| Compound | Space group | System | Functional | Remark | Result |
|---|---|---|---|---|---|
| AlGaB<sub>2</sub>As<sub>4</sub> | No. 25 | - | rVV10 | - | cell volume per atom 22.8 Å³ per atom |
| Ga<sub>4</sub>CdZnO<sub>8</sub> | No. 216 | - | PBEsol | - | cell volume per atom 10.9 Å³ per atom |
| IrMo<sub>3</sub> | No. 223 | - | PBEsol | - | formation energy per atom -0.10 eV atom⁻¹ |
| Ag<sub>2</sub>SrSi<sub>2</sub> | No. 139 | biaxially strained by +2% in the (001) plane | PBE+D3 | doubtful | elastic strain energy 5.229 meV per atom |